Computed values

Compound & Space group & System & Theory & Remark & Result \\
\hline
SrIn8 & I4/mmm & - & r2SCAN+D4 & doubtful: it includes the strain energy of another functional's geometry & heat of formation -0.18 eV per atom \\
ZrAu2Ga & Fm-3m & - & PBEsol & doubtful & density of electronic states g(E) within roughly 0.2 eV on either side of the Fermi level 0.366 states/eV per atom \\
TiBi2 & Fddd & (100) surface plane, 8.6 Å film & rev-vdW-DF2 & - & density of electronic states g(E) within roughly 0.2 eV on either side of the Fermi level 0.838 states/eV per atom \\
ordered InAs0.8Sb0.2 & Imm2 & (100) surface plane, 4.4 Å film & HISS+SOC & - & theoretical band gap 2.21 eV \\
LaNi2Al3 & P6/mmm & neutral La-site vacancy (VLa), 36-atom cell, from the pure elements & PBEsol & - & formation energy E_f 4.64 eV \\
NbWMo2 & F-43m & Zr substituting for W, 1 in 8 & PBEsol & - & density of electronic states g(E) within roughly 0.4 eV on either side of the Fermi level 0.535 states/eV per atom \\
InNiO3 & Pnma & (100) surface plane, 10.6 Å film & HSE06 & doubtful & theoretical band gap 0.28 eV \\
NiAg2Cu4 & I4mm & neutral Ni vacancy, 35-atom cell, from the pure elements & r2SCAN+rVV10 & doubtful: it includes the strain energy of another functional's geometry & formation energy E_f 0.80 eV \\
YAlGeO5 & Pbam & - & r2SCAN-L & doubtful: it includes the strain energy of another functional's geometry & heat of formation -2.93 eV per atom \\
Cu2CdGeSSe3 & Cm & - & AM05 & doubtful: it includes the strain energy of another functional's geometry & heat of formation -0.26 eV per atom \\
ScTi4Rh5 & P4/mmm & neutral Ti-on-Rh antisite (site 2 of 3), 40-atom cell & HSE06 & - & density of electronic states g(E) within roughly 0.4 eV on either side of the Fermi level 0.597 states/eV per atom \\
Sc4Zr5 & I4/mmm & (110) surface plane, 6.7 Å film & PBEsol & - & work function φ 3.41 eV \\